First-principles data

* V4CrFe [P4/mmm]: PBEsol c33 386.2 GPa, c44 55.89 GPa, polycrystalline Poisson's ratio ν (Hill average) 0.353, polycrystalline longitudinal elastic wave velocity vl 6.825 km/s, isotropic aggregate VS 3.251 km/s, elastic Debye temperature θD 475.4 K
* ZrReS4 [Cm]: r2SCAN+D3(BJ) electronic DOS in a window of about ±0.2 eV centered on the Fermi energy 0.248 states/eV per atom